Calculated properties

Task: estimate the RPBE result for Mg at the Σ11 (332)[1-10] symmetric tilt grain boundary in fcc Al (one solute atom per 1.12 nm²) (remark: only its sign in r2SCAN was checked against measurements).
Answer: free-surface minus interface segregation energy per solute atom (Rice-Wang, negative = embrittling), with the solute at its as-cleaved surface site -0.02 eV

Task: estimate the RPBE result for Cl impurity at the bcc-W Σ11(113)[1-10] STGB (one solute per 1.00 nm² of boundary area) (remark: only its sign in r2SCAN was checked against measurements).
Answer: free-surface minus interface segregation energy per solute atom (Rice-Wang, negative = embrittling), with the solute at its as-cleaved surface site -4.63 eV

Q: What does r2SCAN give for Co in place of Mo at the CSL interface of tetragonal MoSi2(110) with β-Si3N4(0001) (area per solute 0.53 nm², supercell with 3:1 surface cells, rotation angle 29.9°, in-plane strains in Si3N4 of 3.1% and 2.8%) (remark: this method missed its lab check; an idealized interface, with no sites tried inside the Si3N4; the fracture surfaces are metastable; includes a transfer of charge that parted faces wouldn't have)?
A: The Rice-Wang embrittlement energy per solute atom, signed negative for embrittlers and positive for cohesion enhancers, solute ending up on the Si3N4 fracture surface is 2.95 eV and the solute effect on work of separation, ΔW_sep per unit area, solute on the Si3N4 cleavage surface is 0.89 J/m^2.

Q: What does HSE06 give for Zr substituting for Hf at the (-111) twin boundary in monoclinic HfO2 (charge 0, one solute atom per 1.32 nm²) (remark: not checked against measurements)?
A: The free-surface minus interface segregation energy per solute atom (Rice-Wang, negative = embrittling), with the solute at its as-cleaved surface site is 0.05 eV.

Q: What does RPBE give for interfacial Ru in the Rh(111)/N-TaN(0001) coincidence interface (N-terminated TaN, WC structure type) (area per solute 1.00 nm², supercell with 16:13 surface cells, rotation angle 13.9°, in-plane strains in TaN of 1.5% and 1.5%) (remark: the same calculation in r2SCAN missed its lab check; an idealized interface, with no sites tried inside the TaN; the fracture surfaces are metastable)?
A: The Rice-Wang change in cleavage work per impurity atom (negative when embrittling), impurity left on the Rh side of the cleaved interface is -0.01 eV.

Task: estimate the PBEsol result for Ge at the Σ3 symmetric tilt boundary with (112) boundary plane and [1-10] tilt axis in fcc Rh (one solute per 0.71 nm² of boundary area) (remark: only its sign in r2SCAN was checked against measurements).
Answer: free-surface minus interface segregation energy per solute atom (Rice-Wang, negative = embrittling), with the solute at its as-cleaved surface site -0.65 eV

Task: estimate the r2SCAN result for copper substituted for molybdenum at the (103)[010] symmetrical tilt grain boundary in C11b-structured MoSi2 (one solute per 0.99 nm² of boundary area) (remark: not checked against measurements).
Answer: Rice-Wang strengthening energy per solute atom (positive = strengthening, negative = embrittling), solute in its most stable site on either fracture surface -2.33 eV, ΔW_sep (solute at its lowest-energy fracture-surface site) -0.38 J/m^2 and free surface segregation energy E_seg (bulk MoSi2 substitutional reference, solute in its lowest-energy site on either fracture surface, exothermic negative) -3.00 eV

Task: estimate the PBEsol result for tungsten at the Σ17 (410)[001] symmetric tilt boundary in face-centered cubic copper (one solute per 0.79 nm² of boundary area) (remark: only its sign in r2SCAN was checked against measurements).
Answer: free-surface minus interface segregation energy per solute atom (Rice-Wang, negative = embrittling), with the solute at its as-cleaved surface site 1.59 eV

Task: estimate the RPBE result for P substituting for Ti at the coincidence interface of C54 TiSi2(001) with Ta-terminated WC-type TaN(0001) (one solute atom per 1.38 nm², matched at 7:19 surface cells, rotated by 4.2°, TaN strained by -1.2% and -1.8%, with a the shortest axis and c the longest) (remark: the same calculation in r2SCAN missed its lab check; an idealized interface, with no sites tried inside the TaN; may depend strongly on the coverage; the conductor would break within itself first).
Answer: Rice-Wang embrittlement energy per solute atom, signed negative for embrittlers and positive for cohesion enhancers, solute ending up on the TaN fracture surface -2.21 eV

Task: estimate the RPBE result for silicon at the coincidence-site-lattice interface between copper (111) and tantalum-terminated rock-salt TaN(111) (area per solute 0.72 nm², supercell with 13:9 surface cells, rotation angle 13.9°, in-plane strains in TaN of -2.3% and -2.3%) (remark: the same calculation in r2SCAN missed its lab check; an idealized interface, with no sites tried inside the TaN; the partner has distorted; the conductor would break within itself first).
Answer: Rice-Wang embrittlement energy per solute atom, signed negative for embrittlers and positive for cohesion enhancers, solute ending up on the TaN fracture surface 0.08 eV

Task: estimate the r2SCAN result for Ti substituting for Al at the Σ5 (210)[001] symmetric tilt grain boundary in CsCl-type RuAl (one solute atom per 1.19 nm²) (remark: not checked against measurements; the host has moments that may be an artifact).
Answer: Rice-Wang strengthening energy per solute atom (positive = strengthening, negative = embrittling), solute in its most stable site on either fracture surface 0.11 eV, ΔW_sep (solute at its lowest-energy fracture-surface site) 0.01 J/m^2 and free surface segregation energy E_seg (bulk RuAl substitutional reference, solute in its lowest-energy site on either fracture surface, exothermic negative) 0.11 eV

Q: What does PBEsol give for Cr in the Σ5 (001) twist grain boundary of BCC Mo (one solute per 0.99 nm² of boundary area) (remark: only its sign in r2SCAN was checked against measurements)?
A: The Rice-Wang strengthening energy per solute atom (positive = strengthening, negative = embrittling), solute in its most stable site on either fracture surface is 0.75 eV.